PZT 50/50 (R3m), Fe(Pb), on the 3a site with 9 O neighbours at a mean 2.77 Å, in the growth that favours it most, with chemical potentials relative to the elements of -0.53 eV for Fe and 0 eV for Pb / r2SCAN with HSE06 band edges (remark: not converged with the cell's size; a lower state may be missing; not checked against measurements) / formation energy with Fermi level at valence band top (charge -2) 7.87 eV